Task: estimate the rVV10 result for Sb_Zr (next to 6 S) in trigonal Zr3S3Se2Te (#156) (substituted fraction x = 1/12).
Answer: density of states within about 0.4 eV of the Fermi level 0.176 states/eV per atom